Calculated properties

* hydroxylated wurtzite ZnO(0001), with 5.6 bridging OH per nm², Si atom (in Cl5Si2; bonded to 2 Cl and Si, and to O of the surface) of reacted Si2Cl6 (split into Cl5Si2 (on O) and Cl (on Zn)), coverage 0.92 per nm²: HSE06 ΔSCF on r2SCAN+rVV10 geometries (remark: not checked against measurements; the slab has an unscreened polarization field; other products may be lower) ΔBE(Si 2p3/2) vs. Si bonded to 3 Cl and Si in Si2Cl6(g) -3.51 eV
* fluorinated β-Ga2O3(010), with 2.9 terminal F and 8.7 bridging F per nm², Si atom (in C3H9Si; bonded to 3 C, and to F of the surface) of reacted SiMe3Cl (split into C3H9Si (on F) and Cl (on Ga)), coverage 0.73 per nm²: PBEsol ΔSCF on r2SCAN+rVV10 geometries (remark: not checked against measurements; the surface is metastable, as it has a lower form; other products may be lower) Si 2p3/2 binding energy shift relative to Si bonded to 3 C and one Cl in gas-phase SiMe3Cl 0.51 eV
* bare a-Al2O3, Si atom (in C4H12NSi; bonded to N and 2 C, and to O of the surface) of reacted SiMe3(NMe2) (split into C4H12NSi (on Al and O) and CH3 (on Al)), surface coverage 0.90 nm⁻²: r2SCAN ΔSCF on r2SCAN+rVV10 geometries (remark: not checked against measurements; one small patch, and a learned potential made the glass; other products may be lower) Si 2p3/2 core-electron binding energy shift (ΔCEBE) from Si attached to N and 3 C in an isolated Me3SiNMe2 molecule 1.53 eV, initial-state part of the Si 2p3/2 BE shift, referenced to Si bonded to N and 3 C in gaseous SiMe3(NMe2) 2.21 eV, core-hole screening (final-state) term of the Si 2p3/2 shift relative to Si bonded to N and 3 C in gaseous (CH3)3SiN(CH3)2 -0.68 eV
* pristine TiN (100) facet, Si atom (in Cl3Si; bonded to 3 Cl, and to Ti of the surface) of the adsorbed product of the step SiCl3* → SiCl2* + Cl* (earlier: Si2Cl6 dissociates at its bond to SiCl3; SiCl3 = trichlorosilyl), surface coverage 0.86 nm⁻²: r2SCAN ΔSCF on r2SCAN+rVV10 geometries (remark: not checked against measurements; the program warned about the relaxation's electronic state; the product may have lower forms) Si 2p3/2 binding energy shift with respect to Si bound to 3 Cl and another Si in gaseous Si2Cl6 (adsorbate-free surface's work function added) -4.57 eV, Si 2p3/2 XPS shift, initial-state part (ref. Si bonded to 3 Cl and 1 Si in Si2Cl6 gas, Φ of adsorbate-free surface added) -2.47 eV, screening contribution to the Si 2p3/2 binding energy shift with respect to Si bound to 3 Cl and Si in gaseous Si2Cl6 (adsorbate-free surface work function added) -2.10 eV